Simulation summary

* a-InGaZnO4 obtained at a quenching rate of 3 K ps⁻¹, O atom (bonded to 2 Ga and 2 Zn; 3.39 Å from the defect) at interstitial H (charge -1; as a hydroxyl; nearest metals Ga at 2.4 Å, Zn at 2.5 Å, Zn at 2.6 Å, In at 2.7 Å and In at 2.8 Å): r²SCAN (remark: such values missed their lab check; a learned potential made the glass; metals trap two of the electrons, and in HSE06 such forms are almost never as stable as charge +1; includes a lasting rearrangement of the glass) oxygen-17 quadrupolar coupling C_Q 2.57 MHz, asymmetry η_Q of the quadrupole coupling tensor 0.54